Compound	Space group	System	Theory	Remark	Result
monoclinic Fe<sub>2</sub>Au<sub>5</sub>As<sub>3</sub>	P2<sub>1</sub>/c	-	r2SCAN+rVV10	the magnetic order is undecided	net spin moment 0.00 μ_B/atom
monoclinic Ge<sub>2</sub>S<sub>3</sub>F<sub>2</sub>	P2<sub>1</sub>/c	-	r2SCAN+rVV10	-	calculated smallest valence-to-conduction band separation at the same k-point 3.42 eV
Mn2Co3	R-3m	(0001) surface	DFT (r2SCAN)	-	surface energy per unit area 2.00 J m-2
tetragonal Al<sub>2</sub>SiSe	I-42d	-	DFT (r2SCAN)	-	atomic volume 23.4 Å3/atom